We ran r²SCAN on TiCoPtCu (Pmmm) and found that its lattice constant a is 3.514 Å, its lattice constant b is 3.742 Å and its lattice constant c is 3.920 Å.

We ran GGA-PBEsol on neutral V_Se (next to 1 Pt and 2 Te) in a sheet of PtTeSe₄ (36-atom simulation cell) and found that its ionization potential is 5.16 eV.

When RuRhNiAl3 (P4mm) is calculated with PET-OMat-S (machine-learned potential), the bulk modulus is 179 GPa.

When YSc₄ (I4/mmm) is calculated with r²SCAN, the density of states within about 0.2 eV of the Fermi level is 1.918 states/eV per atom.

We ran r2SCAN+D3(BJ) on a nanosheet of AsSeCl (P3m1) (2-layer-thick film) (remark: doubtful) and found that its electron affinity is 4.02 eV.

When a neutral La vacancy in MgLaNi2Si2 (P-3m1) (24-atom cell) is calculated with HSE, the density of states within about 0.4 eV of the Fermi level is 0.427 states/eV per atom.

We ran GGA-PBEsol on Hg_Au (site 2 of 2) in Ba₆IrPtAu₂ (R3) (doped with 7.14% mercury) and found that its density of states within about 0.4 eV of the Fermi level is 0.643 states/eV per atom.

We ran HSE on a (010)-oriented Sc₃Ir₂Co surface (Cmmm) (slab thickness = 20.1 Å) and found that its computed band gap is 0.00 eV.